Computed values

Q: What does r²SCAN give for orthorhombic intermetallic Ni5Zn3 [Cmmm]?
A: The states at the Fermi level is 0.66 per eV per atom.

Q: What does r²SCAN give for monoclinic intermetallic CsAuTl [P2_1/c]?
A: The states at the Fermi level is 0.49 per eV per atom.

Task: estimate the r²SCAN result for trigonal intermetallic La4Ag3Ga2 [P-3m1].
Answer: states at the Fermi level 1.00 per eV per atom

Task: estimate the r²SCAN result for monoclinic V4Cr2Ge3C3 [C2/c].
Answer: states at the Fermi level 0.62 per eV per atom

Q: What does r²SCAN give for monoclinic intermetallic Ti4Ni2In5 [P2/m]?
A: The states at the Fermi level is 0.37 per eV per atom.

Q: What does r²SCAN give for Zr2TaAl [P4/mmm]?
A: The states at the Fermi level is 1.01 per eV per atom.

Q: What does r²SCAN give for FeRu5 [Amm2]?
A: The states at the Fermi level is 0.74 per eV per atom.

Task: estimate the r²SCAN result for cubic intermetallic VCrCoGa [F-43m].
Answer: states at the Fermi level 1.01 per eV per atom